r2SCAN meta-GGA gives Li2IrIn (F-43m) a reflectance at 450 nm of 58 %, a reflectance at 550 nm of 64 %, a reflectance at 633 nm of 69 % and a reflectance at 650 nm of 70 %.
r2SCAN+rVV10 gives Ge3Se4TeY8 (R-3m, No. 166) a reflectance at 450 nm of 31 %, a reflectance at 550 nm of 32 %, a reflectance at 633 nm of 36 % and a reflectance at 650 nm of 36 %.
r2SCAN meta-GGA gives C2Nb4PSb (P-6m2, No. 187) a reflectance at 450 nm of 52 %, a reflectance at 550 nm of 58 %, a reflectance at 633 nm of 54 % and a reflectance at 650 nm of 54 %.
r2SCAN meta-GGA predicts that AgBa2Ge3Pt4 (P-4m2, No. 115) has a reflectance at 450 nm of 42 %, a reflectance at 550 nm of 53 %, a reflectance at 633 nm of 50 % and a reflectance at 650 nm of 50 %.
r2SCAN meta-GGA predicts that TiAu4Zn (C2/m) has a reflectance at 450 nm of 46 %, a reflectance at 550 nm of 51 %, a reflectance at 633 nm of 54 % and a reflectance at 650 nm of 54 %.
r2SCAN meta-GGA predicts that Al3Cu2Mg2 (C2/m, No. 12) has a reflectance at 450 nm of 68 %, a reflectance at 550 nm of 64 %, a reflectance at 633 nm of 66 % and a reflectance at 650 nm of 66 %.
r2SCAN meta-GGA gives Mg6RhZn (I4/mmm) a reflectance at 450 nm of 72 %, a reflectance at 550 nm of 72 %, a reflectance at 633 nm of 69 % and a reflectance at 650 nm of 69 %.
r2SCAN meta-GGA gives AuBaSi3Sr (Fmmm, No. 69) a reflectance at 450 nm of 41 %, a reflectance at 550 nm of 42 %, a reflectance at 633 nm of 41 % and a reflectance at 650 nm of 40 %.
r2SCAN+rVV10 gives Au2BiSn (Pmmn, No. 59) a reflectance at 450 nm of 66 %, a reflectance at 550 nm of 74 %, a reflectance at 633 nm of 76 % and a reflectance at 650 nm of 76 %.
r2SCAN meta-GGA predicts that MgPd2Zn2 (C2/m) has a reflectance at 450 nm of 47 %, a reflectance at 550 nm of 66 %, a reflectance at 633 nm of 71 % and a reflectance at 650 nm of 72 %.
r2SCAN meta-GGA gives AlGaPt2Y (I-4m2, No. 119) a reflectance at 450 nm of 35 %, a reflectance at 550 nm of 64 %, a reflectance at 633 nm of 73 % and a reflectance at 650 nm of 73 %.
r2SCAN meta-GGA gives CoPd2Al8 (C2/m) a reflectance at 450 nm of 54 %, a reflectance at 550 nm of 52 %, a reflectance at 633 nm of 55 % and a reflectance at 650 nm of 56 %.